DFT results

Mn2V3O8 (Pca21), gap: HSE06, wavelength: 248, period: 100, width: 30, height: 150 | r2SCAN+U with the gap of HSE06, with independent particles | n (film, λ = 248 nm) 2.50 | film extinction coefficient at 248 nm 0.52